Computed values

formula, symmetry, method, remark, polycrystalline transverse sound velocity [km/s], Debye temperature (elastic) [K]
MgCd3HgTe5, #8, PBEsol, -, 1.520, 156.8
La12AsPS10, #12, PET-OMat-S (machine-learned potential), -, 2.507, 281.6
Ti6NiAg3Al2, #107, MACE-MPA-0 (machine-learned potential), -, 2.713, 358.3
HfZr5Fe8In2, #12, PET-OMat-S (machine-learned potential), -, 2.969, 394.8
Pt4Ni5PdCu2, I4mm, EAM (force field), -, 1.924, 277.9
Ba6As4BiSb, P31m, PBEsol, -, 1.672, 165.9
Au4SiGeO6, #1, MACE-MPA-0 (machine-learned potential), doubtful: it relaxed to a cell whose proportions differ from the given one's by over 8%, 1.406, 188.5
Sr3Zn3Si2Ge, #155, PET-OMat-S (machine-learned potential), -, 2.805, 317.0
Pt6Al3In5Si, #146, r2SCAN, -, 2.034, 258.1
Sc3HfCu2, #99, PBEsol, -, 2.444, 306.2
Cd2Sn2Bi3Sb, #5, PET-MAD-S 1.6 (machine-learned potential), -, 1.520, 151.6
Mn3Ge, #166, r2SCAN, -, 3.307, 457.6